Calculated properties

Experiment gives ZrO2 (tetragonal, P42/nmc) a smallest direct gap of 5.87 eV (film, nanostructure, 5 nm layers in Al2O3 nanolaminate, Al2O3 absorption subtracted, optical transmission and reflection).
Task: estimate the HSE03 result for ZrO2 (P42/nmc).
Answer: calculated minimum direct energy gap 5.538 eV

Q: What does HSE06@PBE give for ordered W₀.₂₅Mo₀.₇₅S₂ (#25) (under biaxial strain of -1.2% in the (010) plane)?
A: The calculated minimum direct energy gap is 1.823 eV.

Q: What does DFT-r2SCAN give for LiAgCl₂ (#166) (uniaxially strained by -2% along [0001])?
A: The calculated minimum direct energy gap is 3.600 eV.

Q: What does LAK give for a sheet of GeSe (+0.8% uniaxial strain in its plane, at right angles to a shortest lattice vector)?
A: The calculated minimum direct energy gap is 2.825 eV.

Task: estimate the DFT-r2SCAN result for Al6P2As3Sb (Cm) (+1.6% uniaxial strain along [001]).
Answer: calculated minimum direct energy gap 1.970 eV

Task: estimate the rev-vdW-DF2 result for ordered MoS₁.₂₅Se₀.₂₅Te₀.₅ (#8) (under biaxial strain of -0.75% in the (100) plane).
Answer: calculated minimum direct energy gap 0.809 eV

Task: estimate the DFT-HSE06 result for ordered CuAlS₀.₅Se₁.₅ (#5).
Answer: calculated minimum direct energy gap 2.300 eV

Task: estimate the DFT-PBEsol result for GaAl2Sb3 (I-4m2).
Answer: calculated minimum direct energy gap 0.681 eV

Q: What does DFT-r2SCAN give for Ge₃N₄ (#220)?
A: The calculated minimum direct energy gap is 2.458 eV.

Task: estimate the DFT-r2SCAN result for LaSi₂TaO₈ (#119).
Answer: calculated minimum direct energy gap 3.481 eV

Task: estimate the DFT-HSE06 result for pyrochlore Pb2Ta2O7 (Fd-3m) (at 6 GPa).
Answer: calculated minimum direct energy gap 2.557 eV

Task: estimate the HSE06@PBE result for ordered AgAlSe₀.₅S₁.₅ (#5) (under biaxial strain of +1.5% in the (001) plane).
Answer: calculated minimum direct energy gap 2.788 eV